Simulation summary

When interstitial N (N(i)) in ZB GaAs (charge 0, spin 1/2, about C2v symmetry, nucleus: As with 4 Ga at 2.43 to 2.46 Å, 3.67 Å from the atom with the most spin, mean of 4 alike) is calculated with hybrid DFT (HSE06) (remark: the isotropic part lacks core polarization; in a test radical the isotropic part was over 25% off the all-electron value), the ⁷⁵As principal hyperfine coupling constant of smallest magnitude is 32.3 MHz, the intermediate-magnitude principal value of the ⁷⁵As hyperfine tensor is 33.5 MHz and the ⁷⁵As hyperfine principal component A_zz (largest in magnitude) is 54.0 MHz.
We ran hybrid DFT (HSE06) on an As–Al defect pair (As(Si)–Al(Si)) in low quartz (SiO2) (charge +1, spin 1/2, about C1 symmetry, nucleus: As with 4 O at 1.65 to 1.68 Å, part of the defect, 4.05 Å from the atom with the most spin) (remark: HSE06, which gave the structure, may spread the hole too far; the isotropic part lacks core polarization; in a test radical the isotropic part was over 25% off the all-electron value) and found that its ⁷⁵As principal hyperfine coupling constant of smallest magnitude is -0.99 MHz, its intermediate-magnitude principal value of the ⁷⁵As hyperfine tensor is -1.39 MHz and its ⁷⁵As hyperfine principal component A_zz (largest in magnitude) is -1.55 MHz.
When As on N's site next to a vacancy of Ga in wurtzite GaN (space group P63mc) (charge -2, spin 1/2, about Cs symmetry, nucleus: As with 3 Ga at 2.36 to 2.37 Å, part of the defect and with the most spin) is calculated with hybrid DFT (HSE06) (remark: the isotropic part lacks core polarization; in a test radical the isotropic part was over 25% off the all-electron value), the ⁷⁵As principal hyperfine coupling constant of smallest magnitude is 1876 MHz, the intermediate-magnitude principal value of the ⁷⁵As hyperfine tensor is 1877 MHz and the ⁷⁵As hyperfine principal component A_zz (largest in magnitude) is 2197 MHz.
We ran hybrid DFT (HSE06) on As on Si's site next to interstitial O in 4H-SiC (space group P63mc) (4H polytype, charge 0, spin 1/2, on the quasi-cubic site of Si, about C1 symmetry, nucleus: As with 4 C at 1.89 to 1.92 Å, part of the defect, 3.66 Å from the atom with the most spin) (remark: this charge is never the stable one; probably depends on the cell's size; rough, as it's sensitive to the k-mesh; the isotropic part lacks core polarization; in a test radical the isotropic part was over 25% off the all-electron value) and found that its ⁷⁵As principal hyperfine coupling constant of smallest magnitude is 99.0 MHz, its intermediate-magnitude principal value of the ⁷⁵As hyperfine tensor is 99.2 MHz and its ⁷⁵As hyperfine principal component A_zz (largest in magnitude) is 104 MHz.
When As at the O position (As(O)) in monoclinic ZrO2 (charge 0, spin 1/2, on the O site with 3 Zr at a mean 2.09 Å, about C1 symmetry, nucleus: As with 4 Zr at 2.49 to 2.83 Å and 3 O at 2.60 to 2.81 Å, part of the defect and with the most spin) is calculated with hybrid DFT (HSE06) (remark: this charge is never the stable one; the isotropic part lacks core polarization; in a test radical the isotropic part was over 25% off the all-electron value), the ⁷⁵As principal hyperfine coupling constant of smallest magnitude is -197 MHz, the intermediate-magnitude principal value of the ⁷⁵As hyperfine tensor is -202 MHz and the ⁷⁵As hyperfine principal component A_zz (largest in magnitude) is 468 MHz.
We ran hybrid DFT (HSE06) on As on a lattice site (As(C)) in C (space group Fd-3m, no. 227) (charge 0, spin 1/2, about C3v symmetry, nucleus: As with 4 C at 1.77 to 1.79 Å, part of the defect and with the most spin) (remark: the cell is far too small for this state; the isotropic part lacks core polarization; in a test radical the isotropic part was over 25% off the all-electron value) and found that its ⁷⁵As principal hyperfine coupling constant of smallest magnitude is -18.9 MHz, its intermediate-magnitude principal value of the ⁷⁵As hyperfine tensor is -18.9 MHz and its ⁷⁵As hyperfine principal component A_zz (largest in magnitude) is 74.4 MHz.
We ran hybrid DFT (HSE06) on As on O's site in wurtzite ZnO (space group P63mc) (charge +1, spin 1, about C1 symmetry, nucleus: As with 4 Zn at 2.35 to 2.47 Å, part of the defect and with the most spin) (remark: the isotropic part lacks core polarization; in a test radical the isotropic part was over 25% off the all-electron value) and found that its ⁷⁵As principal hyperfine coupling constant of smallest magnitude is 19.5 MHz, its intermediate-magnitude principal value of the ⁷⁵As hyperfine tensor is 22.1 MHz and its ⁷⁵As hyperfine principal component A_zz (largest in magnitude) is -313 MHz.
When As on Al's site in α-Al2O3 (space group R-3c) (charge -3, spin 1/2, about C1 symmetry, nucleus: As with 2 O at 1.99 to 2.01 Å, part of the defect and with the most spin) is calculated with hybrid DFT (HSE06) (remark: this charge is never the stable one; the isotropic part lacks core polarization; in a test radical the isotropic part was over 25% off the all-electron value), the ⁷⁵As principal hyperfine coupling constant of smallest magnitude is -367 MHz, the intermediate-magnitude principal value of the ⁷⁵As hyperfine tensor is -367 MHz and the ⁷⁵As hyperfine principal component A_zz (largest in magnitude) is 369 MHz.
When As at the Al position (As(Al)) in wurtzite AlN (charge +1, spin 1/2, about Cs symmetry, nucleus: As with 4 N at 1.92 to 2.04 Å, part of the defect, 2.04 Å from the atom with the most spin) is calculated with hybrid DFT (HSE06) (remark: this charge is never the stable one; the isotropic part lacks core polarization; in a test radical the isotropic part was over 25% off the all-electron value), the ⁷⁵As principal hyperfine coupling constant of smallest magnitude is 5537 MHz, the intermediate-magnitude principal value of the ⁷⁵As hyperfine tensor is 5545 MHz and the ⁷⁵As hyperfine principal component A_zz (largest in magnitude) is 5597 MHz.
We ran hybrid DFT (HSE06) on a Pt–As defect pair (Pt(Si)–As(Si)) in c-Si (charge -1, spin 1, about C3v symmetry, nucleus: As with 3 Si at 2.37 Å and 1 Pt at 2.42 Å, part of the defect, 2.42 Å from the atom with the most spin) (remark: the ground state is unsure; sensitive to the k-mesh; the isotropic part lacks core polarization; in a test radical the isotropic part was over 25% off the all-electron value) and found that its ⁷⁵As principal hyperfine coupling constant of smallest magnitude is -47.2 MHz, its intermediate-magnitude principal value of the ⁷⁵As hyperfine tensor is -47.2 MHz and its ⁷⁵As hyperfine principal component A_zz (largest in magnitude) is -51.5 MHz.